DFT results

With r2SCAN, we obtain for Zr3Mg (No. 123) a volume-normalized absorption cross section of a small nanosphere in water (400–700 nm) of 15 μm²/μm³ and a volume-normalized absorption cross section of a small nanosphere in water (700–1350 nm) of 4.1 μm²/μm³.
Calculations on NaEuC2O6 (No. 26) with r2SCAN yield a net spin moment of 0.6 Bohr magnetons per atom.